{"compound": "N on O's site in amorphous InGaZnO4 (cooled at 270 K/ps)", "system": "at an O site originally bonded to Ga at 1.83 Å, Zn at 2.02 Å, In at 2.14 Å, In at 2.21 Å", "method": "HSE06 (relaxed in HSE06)", "remark": "a learned potential made the glass; not checked against measurements, and a related check on crystals missed; one site in one model", "(+1/0) CTL below the CBM [eV]": 1.23, "(0/−1) CTL below the CBM [eV]": 1.26, "(+1/−1) CTL above the VBM [eV]": 1.43, "(+1/0) CTL above the VBM [eV]": 1.45, "(0/−1) CTL above the VBM [eV]": 1.42}